DFT results

Calculations on 2H-phase MoTe2 (P63/mmc) with 4.17% Sn-for-Mo substitution (dopant concentration 5.4×10²⁰ cm⁻³) (periodically doped bulk layered solid, neutral dopants, cell held at the pristine r2SCAN+rVV10 size and shape, no spin-orbit interaction) with TASK on r2SCAN+rVV10 geometries (remark: not checked against measurements) yield a shift on doping of the fourth-lowest level into which the conduction band edge splits (majority spin) of 0.243 eV, a spectral weight of the fourth-lowest level into which the conduction band edge splits (majority spin) of 21 %, a shift on doping of the fifth-lowest level into which the conduction band edge splits (majority spin) of 0.303 eV and a spectral weight of the fifth-lowest level into which the conduction band edge splits (majority spin) of 7 %.